Computed values

According to r2SCAN+rVV10, the etch step (*Si)3SiH + CF3(g) → (*Si)3Si• + CHF3(g) (CF3• taking H) on hydrogen-terminated silicon (111) with one Si-H bond per top-layer atom (1.15 nm² slab model) has a ΔZPE for reactant adsorption of 0.01 eV and a vibrational zero-point energy of the separated products relative to that of the separated reactants of 0.14 eV.